At the ωB97X-D3(BJ) level, the pre-reactive complex for gas-phase ligand exchange between GaF3 and SiH(CH3)3 to form GaHF2 and SiF(CH3)3 (total electron spin 0) shows a Ga–F separation for the bond that undergoes scission in the reaction of 1.76 Å, a Ga-F Mayer bond order (bond broken by the reaction) of 0.93, a Si–H separation for the bond that undergoes scission in the reaction of 1.56 Å, a Si-H Mayer bond order (bond broken by the reaction) of 0.64, a distance between the Ga and H atoms that become bonded in the reaction of 1.78 Å and a Ga-H Mayer bond order (bond formed by the reaction) of 0.29.